formula, case, functional, remark, energy barrier [eV], reverse barrier from an intermediate [eV], "overall barrier height with desorption, max(E_j − E_i) for state j after state i [eV]"
"bare Si(100), with buckled dimers (p(2×2))", "etch step (*Si)2(*SiI)SiI → the surface without it + SiI2(g) (SiI2 leaving, with its neighbour's I; once the site has reacted with 1 I2), 1.18 nm² cell", RPBE//r2SCAN+rVV10, r2SCAN+rVV10 missed its lab check on barriers; for the first to leave a perfect terrace; it's only for a move to another site; the saddle may be that of another motion, 2.64, 0.39, 4.31